Simulation summary

We ran DFT (r2SCAN) on SiO2 (space group P3121) (α-quartz structure, in tension along [10-1-1], other stresses relaxed) (remark: not checked against measurements; the functionals may not fail in the same way; the indices depend on the axes' setting, which may be turned 180° about c from the usual one; the crystal gives way abruptly) and found that its engineering tensile strain at peak stress is 4.7 %.
We ran transition-state theory with Eckart tunneling on r2SCAN-D4//ωB97X-D3(BJ) on the gas-phase abstraction SiH2Cl2 + CF3 → SiHCl2 + CHF3 and found that its log₁₀[k∞(100 °C)/(cm³ molec⁻¹ s⁻¹)] is -14.0, its log₁₀[k∞(200 °C)/(cm³ molec⁻¹ s⁻¹)] is -13.8, its log₁₀[k∞(300 °C)/(cm³ molec⁻¹ s⁻¹)] is -13.7 and its log₁₀[k∞(400 °C)/(cm³ molec⁻¹ s⁻¹)] is -13.6.
We ran transition-state theory on rev-vdW-DF2//r2SCAN+rVV10 on 1-hexene adsorbed on bare (100) face of TiN (lateral cell area: 1.16 nm²) (remark: not checked against measurements; crowded by its periodic images) and found that its activation energy of non-dissociative desorption at 250 °C (Arrhenius) is 0.61 eV, its log10(k_des/s⁻¹) for molecular desorption at 150 °C is 10.3, its log10(k_des/s⁻¹) for molecular desorption at 250 °C is 11.7 and its log10(k_des/s⁻¹) for molecular desorption at 350 °C is 12.6.
When CH adsorbed on Co/Si-terminated CoSi(100) (simulation cell of 1.17 nm² in the surface plane) is calculated with RPBE//rev-vdW-DF2 (remark: not checked against measurements; lies above a mixture of thinner and denser layers in rev-vdW-DF2), the E_f per adsorbate at 8.5 nm⁻² (average, referenced to CH4(g) and H2(g)) is 2.27 eV.
When an extra In atom in fluorosilicate glass (SiOF) with 7% F (charge +1, Fermi level at mid-gap, mean over cells' lowest sites) is calculated with HSE06 on r2SCAN geometries (remark: not checked against measurements; the glass is a bond-switching model), the solution energy with a gas-phase In atom as reference is -2.16 eV.
We ran B2GP-PLYP-D3(BJ)//ωB97X-D3(BJ) on the O⁻ + RhH⁺ ion-pair channel of gas-phase Rh(O)H under electron impact (remark: not checked against measurements) and found that its thermochemical threshold Eth(0 K) is 11.08 eV.
When a Ga atom (neighbours O at 1.79, 1.80, 1.89 and 1.93 Å; nearest metal In at 3.04 Å) in InGaZnO4 (amorphous, low density, 5.53 g/cm³) (no defects, quench #5) is calculated with HSE06 ΔSCF on r2SCAN geometries (remark: not checked against measurements; a learned potential made the glass), the Ga 2p binding energy relative to the average for gallium in the defect-free film is 0.50 eV.
We ran LAK ΔSCF on r2SCAN geometries on the O atom (of those within 4 Å) whose 1s level changes most at an O vacancy (charge +2) in non-crystalline In–Ga–Zn oxide with [In]:[Ga]:[Zn] = 4:2:3 (remark: not checked against measurements; a learned potential made the glass; without the cell's charged background, about 0.2 eV higher per unit of positive charge; some sites aren't minima in HSE06; some sites include a lasting rearrangement of the glass) and found that its mean O 1s binding energy of 21 sites minus that of all O atoms in the defect-free film is 0.48 eV, its lowest of 21 site-resolved oxygen 1s binding-energy shifts, with the oxygen mean in the defect-free film taken as zero is -1.02 eV, its Eb(O 1s, highest of 21 sites) − Eb(O 1s, defect-free film mean) is 1.52 eV, its average O 1s chemical shift for oxygen bonded to 2 In, 1 Ga and 1 Zn (3 sites, relative to the mean oxygen binding energy in the defect-free film) is 0.81 eV and its average O 1s BE shift for the 3 sites with 3 In and 1 Zn nearest neighbors (vs. the O mean in the defect-free film) is 0.14 eV.
We ran harmonic transition-state theory on optB88-vdW//rev-vdW-DF2 on Al(CH3)2ClF* → Al(CH3)2F* + Cl* on the Al-terminated Al3Ta(110) surface (remark: the same calculation in rev-vdW-DF2 missed its lab check on barriers) and found that its log₁₀ of the forward rate constant kf (s⁻¹) at 200 °C is 5.8, its log₁₀ of the forward rate constant kf (s⁻¹) at 300 °C is 7.1, its log₁₀ of the forward rate constant kf (s⁻¹) at 400 °C is 7.9 and its log10 of the backward rate constant in site⁻¹ s⁻¹ at 300 °C and unit coverages is 9.4.
We ran DFT (r2SCAN) on a free-standing 0.76 nm thick (100) film of Rh (space group Fm-3m, #225) (slab of 4 atomic layers, ordered H adlayer (6.9 atoms/nm²) on the top surface, 300 K, transport along [011], projected onto atomic spheres) (remark: magnetic here, unlike the bulk, perhaps spuriously; functionals differ widely on its moments) and found that its G_ads/G_total (ballistic, adsorbed H) is 0.1 %, its layer-resolved ballistic conductance fraction (layer 1 from the top) is 25.8 %, its layer-resolved ballistic conductance fraction (layer 2 from the top) is 22.1 %, its layer-resolved ballistic conductance fraction (layer 3 from the top) is 24.1 % and its layer-resolved ballistic conductance fraction (layer 4 from the top) is 27.9 %.
We ran LAK + Boltzmann transport with a constant mean free path on Li2Si (space group R-3m, #166) (after r2SCAN structural relaxation) (remark: the same calculation in r2SCAN missed its lab check; so anisotropic that a polycrystal's value can lie far from the mean) and found that its Hall carrier concentration nH at 295 K (from the magnitude of the mean RH) is 1.90 ×10²² cm⁻³ and its μH/λ at 295 K (mean free path λ in nm) is 1.41 cm2/V·s.
When the second intermediate in the aqueous cleavage of the Ga-N bond of Ga(OH)2(H2O)-NHGa(OH)2(H2O) (a cluster model of GaN) by two HF (3 further explicit waters, etchant at 1 mol/L, its parts already together, a path on which the metal first binds the new group; at this point: with the bond whole and a new group other than water on the metal) is calculated with ωB97M-V/SMD//B3LYP-D4, the Ga(central)–N(leaving) Wiberg index is 0.47, the IAO charge on the central Ga atom is 1.33 e and the IAO charge on the leaving N is -0.95 e.
We ran ωB97X-D3(BJ) on gaseous ZrCl2Br (name: bromodichlorozirconium) and found that its Zr(center)–Cl(ligand) distance is 2.328 Å, its interatomic distance d(Zr-Br) is 2.474 Å, its bond angle ∠(Br–Zr–Cl) is 120 deg and its angle between two Zr–Cl bonds is 120 deg.
When the S_Si–F_i complex in c-Si (energetically preferred configuration in each charge state) is calculated with hybrid DFT (HSE06) (remark: it may have changed its form), the formation energy relative to the unstrained crystal at -2% biaxial strain in the (001) plane, most stable orientation, defect charge +1, Fermi energy at the valence band edge is 205 meV, the formation energy relative to the unstrained crystal at +2% biaxial strain in the (001) plane, most stable orientation, defect charge +1, Fermi energy at the valence band edge is -54 meV and the change in defect formation energy at +1% strain under uniaxial stress along [110] for charge state +1, most favorable orientation, Fermi level at the VBM is -88 meV.
When the reaction Ca* + F* + SiCl4(g) → CaCl* + SiFCl3(g) at a top Ca atom (originally bonded to 7 F) on CaF2(111) facet (lateral cell area of 1.52 nm²) is calculated with RPBE//r2SCAN+rVV10 (remark: not checked against measurements), the reaction energy of the ligand uptake step is -0.45 eV.
When H-decorated O vacancy near the interface of amorphous HfO2 on amorphous InGa3Zn2O8 (1.0 Å from interface 1 on the amorphous HfO2 side) is calculated with DFT (r2SCAN) (remark: one site in one model; includes a wider rearrangement of the stack; a lower structure may be missing; the passivant doesn't stay bonded at the defect; not checked against measurements), the passivation energy with respect to molecular H2 for EF at midgap of amorphous InGa3Zn2O8 (exothermic < 0) is -1.38 eV.
When gaseous TaHF⁺ (triplet, cation of: fluorohydridotantalum) is calculated with ωB97M-V//ωB97X-D3(BJ) (remark: the singlet is spin-contaminated, so the true gap is probably about twice this), the ΔE_elec(singlet − triplet) is 0.25 eV.
When the Al_Si–O_i complex in β-Si3N4 (charge +1, spin 1, about C1 symmetry, nucleus: Al with 4 N at 1.79 to 1.95 Å and 1 O at 1.92 Å, part of the defect, 1.88 Å from the atom with the most spin) is calculated with hybrid DFT (HSE06) (remark: the isotropic part lacks core polarization), the a_iso(²⁷Al) is -23.6 MHz and the ²⁷Al anisotropic hyperfine constant b (A∥ = a + 2b) is -0.18 MHz.
When the reaction Mo((CH3)3CNH)(NH2)* + H* → Mo(NH2)* + (CH3)3CNH2* on Mo/N-terminated β-Mo2N(001) is calculated with harmonic transition-state theory on optB88-vdW//rev-vdW-DF2 (remark: the same calculation in rev-vdW-DF2 missed its lab check on barriers; only an estimate, as no saddle converged), the log10 of the backward rate constant in site⁻¹ s⁻¹ at 300 °C and unit coverages is 6.6.
When the gas-phase reaction SnH3(NCO) → SnH2 + HNCO is calculated with ωB97M(2)//PBE0-D3(BJ) (remark: not checked against measurements), the 298 K reaction enthalpy is 125.9 kJ mol⁻¹.
When gaseous TiCl2I⁺ (singlet, cation of: dichloroiodotitanium) is calculated with ωB97X-D3(BJ), the Ti(center)–Cl(ligand) distance is 2.101 Å, the interatomic distance d(Ti-I) is 2.422 Å, the angle between two Ti–Cl bonds is 113 deg and the bond angle ∠(Cl–Ti–I) is 112 deg.
We ran ωB97M-V/SMD//B3LYP-D4 with 12 explicit outer waters on the aqueous equilibrium [CoCl2(H2O)4]⁺ ⇌ [CoCl2(OH)(H2O)3] + H⁺ (remark: this method missed its lab check; the method's mean absolute error on like measurements is 1.6 log units; a species often fell apart among outer waters) and found that its acidity constant pK_a at 25 °C is 6.6 and its ΔrG° at 25 °C is 37.7 kJ mol⁻¹.
When the reaction O-H* + Hf(MeCp)2Me(OMe) → O-Hf(MeCp)2(OMe)* + CH4 (Hf(MeCp)2Me(OMe) = methoxo(methyl)bis(methylcyclopentadienyl)hafnium) at a full inhibitor layer of butanethiol (bound by BuSH + OH* → C4H9S* + H2O; 3.3 per nm²), less one molecule per cell, on amorphous HfO2 with 6.7 OH per 100 Å² of surface (lateral cell area 1.19 nm², under 10 Pa of gas) is calculated with transition-state theory on optB88-vdW//r2SCAN+rVV10 (remark: not checked against measurements; one patch of a glass that a learned potential made; with estimated vibrations), the log10 of the forward rate constant from the adsorbed state (s⁻¹) at 250 °C is 4.5.
We ran transition-state theory on optB88-vdW//r2SCAN+rVV10 on the reaction SiH3(NiPr2) → SiH2(NiPr2)* + H* (SiH3(NiPr2) = (diisopropylamino)silane) at a full inhibitor layer of aniline (bound by aniline → C6H6N* + ½ H2; 2.0 per nm²), less one molecule per cell, on W(110) (clean surface) (lateral cell area 1.48 nm², under 10 Pa of gas) (remark: not checked against measurements; other bonds change too; with estimated vibrations) and found that its base-10 logarithm of the per-site net rate in s⁻¹ at 150 °C, assuming no competing reactions is 4.3, its base-10 logarithm of the per-site net rate in s⁻¹ at 250 °C, assuming no competing reactions is 4.3 and its base-10 logarithm of the per-site net rate in s⁻¹ at 350 °C, assuming no competing reactions is 4.3.